LiCd2GaS4 (I-4) by HSEsol => volume 21.8 Å^3/atom